First-principles data

PET-OMAD-S (machine-learned potential) run on Rb2CdSn in No. 63 finished: G_VRH = 6.07 GPa, VRH-averaged elastic modulus E = 15.71 GPa, Poisson's ratio (Voigt–Reuss–Hill average) = 0.294, isotropic aggregate VP = 2.238 km s⁻¹, transverse sound velocity vt of the polycrystalline aggregate = 1.209 km s⁻¹, Debye temperature from elastic wave velocities = 117.3 K
SCAN+rVV10 run on cubic BP, bismuth dopant on a phosphorus site, substituted fraction x = 1/27 finished: substitution energy = 4.4 eV
DFT-LDA run on wurtzite ZnSe in No. 186, tungsten dopant on a zinc site, substituted fraction x = 1/18 (remark: doubtful: it includes the strain energy of another functional's geometry) finished: substitution energy = 5.5 eV
GGA-PBEsol run on Pt3Au2, (0001) film, about 12 Å thick ({111} on the underlying cubic axes) finished: D(E) averaged from about 0.2 eV below to about 0.2 eV above EF = 1.119 states/eV per atom
HSE run on Zn2InAl2 in No. 139, (100) face, film 4.0 angstroms in thickness (remark: doubtful: it includes the strain energy of another functional's geometry) finished: γ_surf = 0.9 J/m2
r²SCAN run on Hf2TiS5Se, neutral sulfur monovacancy (site 3 of 5) in a sheet, supercell size: 27 atoms, reference: pure elements (remark: doubtful) finished: defect formation enthalpy ΔHf = 3.1 eV
r²SCAN+rVV10 run on CoSe in R-3m, sheet, 1 layer finished: cleavage energy = 0.4 J/m2
DFT-LDA run on HfSbS4 in C2/m, sheet, 1 layer (remark: doubtful: it includes the strain energy of another functional's geometry) finished: formation enthalpy = -0.9 eV atom⁻¹